DFT results

According to DFT-r2SCAN, a LaAg2InF8(1 0 1) slab [No. 10] (outermost layer F, subsurface F and 2 F) has a change in distance of the outermost F atoms from the slab midplane on relaxation of 0.06 Å.
At the DFT-r2SCAN level, a LaZn5(10-11) slab [No. 191] (outermost layer half a layer of Zn, subsurface Zn and LaZn2) shows a change in distance of the outermost Zn atoms from the slab midplane on relaxation of -0.20 Å.
At the DFT-r2SCAN level, a Ti4GeSi7(0 1 0) slab [No. 2] (outermost layer GeSi3, subsurface 4 Ti) shows a change in distance of the outermost Si atoms from the slab midplane on relaxation of -0.17 Å and a change in distance of the outermost Ge atoms from the slab midplane on relaxation of 0.03 Å.
According to DFT-r2SCAN, a rutile magnesium fluoride(1 0 0) slab [No. 136] (outermost layer F, subsurface Mg) has a change in distance of the outermost F atoms from the slab midplane on relaxation of 0.07 Å.